First-principles data

[PBE] MnFeCo3Pt3 (P4mm): magnetic moment = 1.4 μB per atom
[MACE-MPA-0 (machine-learned potential)] BaSrPbZrO6 (F-43m): volume per atom = 16 Å^3/atom
[PBE] CoAg (P63/mmc), spins alternating (0001) planes: DOS within ~0.4 eV of EF = 1.194 states/eV per atom, maximum local spin moment = 1.852 μ_B, total energy with respect to the ferromagnetically initialised solution = 21.54 meV per Co atom
[LAK] WMoO6 (P4/nmm) (remark: doubtful: the gap is so narrow that the bands may be inverted): directionally averaged hole effective mass (harmonic mean) = 1.567 m_0